Simulation summary

formula & space group & theory & result \\
\hline
monoclinic Ge1 Pd3 Si2 Ti2 Zr1 & Cm & r2SCAN meta-GGA & mean bond length at the Ti site for 4-fold coordination 2.548 angstrom; mean bond length at the Zr site for 4-fold coordination 2.637 angstrom \\
TaTiSi3C5 & Cm & r2SCAN meta-GGA & mean bond length at the Ti site for 4-fold coordination 2.050 angstrom; mean bond length at the Ta site for 4-fold coordination 2.068 angstrom \\